Calculated properties

r2SCAN on HSE06 geometries gives the carbon–carbon complex (C_Si–C_O) in alpha-quartz silicon(IV) oxide (charge -1, spin 1/2, about C1 symmetry, nucleus: O with 1 C at 1.41 Å and 1 Si at 1.62 Å, 2.45 Å from the atom with the most spin) (remark: this charge is never the stable one; in a test radical the isotropic part was over 25% off the all-electron value) an isotropic ¹⁷O hyperfine coupling a of -25.0 MHz and an axial ¹⁷O hyperfine coupling b (A∥ = a + 2b) of -4.33 MHz. r2SCAN on HSE06 geometries predicts that the oxygen self-interstitial (O_i) in polar orthorhombic hafnium(IV) oxide in Pca21 (charge +1, spin 1/2, about C1 symmetry, nucleus: O with 1 O at 1.32 Å and 3 Hf at 2.15 to 2.85 Å, part of the defect, 1.32 Å from the atom with the most spin) (remark: this charge is never the stable one; the electron may be partly the host's own; in a test radical the isotropic part was over 25% off the all-electron value) has an isotropic ¹⁷O hyperfine coupling a of -41.0 MHz and an axial ¹⁷O hyperfine coupling b (A∥ = a + 2b) of -57.4 MHz. r2SCAN on HSE06 geometries predicts that the hydrogen–silicon complex (H_i–Si_Al) in sapphire (aluminum(III) oxide) (charge +1, spin 1/2, about C1 symmetry, nucleus: O with 4 Al at 1.85 to 2.00 Å and 1 H at 2.03 Å, 2.03 Å from the atom with the most spin) (remark: this charge is never the stable one; in a test radical the isotropic part was over 25% off the all-electron value) has an isotropic ¹⁷O hyperfine coupling a of -43.7 MHz and an axial ¹⁷O hyperfine coupling b (A∥ = a + 2b) of -10.3 MHz.